Simulation summary

Sc2Ni6Ge in C2/m by r2SCAN meta-GGA → mean interatomic distance between nickel and its 9 nearest neighbouring atoms 2.501 Å
La4PtNiPd2 in Pmm2, orthorhombic by r2SCAN meta-GGA → mean interatomic distance between nickel and its 9 nearest neighbouring atoms 3.022 Å
Sc2Cu4Ni2Ge in C2/m, monoclinic by r2SCAN meta-GGA → mean interatomic distance between nickel and its 9 nearest neighbouring atoms 2.505 Å, mean interatomic distance between copper and its 9 nearest neighbouring atoms 2.576 Å
Sr2Ni6Sn in C2/m, monoclinic by r2SCAN meta-GGA → mean interatomic distance between nickel and its 9 nearest neighbouring atoms 2.691 Å
Ti4Ni2Al5 in P2/m, monoclinic by r2SCAN meta-GGA → mean interatomic distance between nickel and its 9 nearest neighbouring atoms 2.504 Å
Sr2Ni3Pd3Sn in P1, triclinic by r2SCAN meta-GGA → mean interatomic distance between nickel and its 9 nearest neighbouring atoms 2.768 Å
La4NiPt3Sn2 in Cm, monoclinic by r2SCAN meta-GGA → mean interatomic distance between nickel and its 9 nearest neighbouring atoms 2.963 Å, mean interatomic distance between platinum and its 9 nearest neighbouring atoms 3.003 Å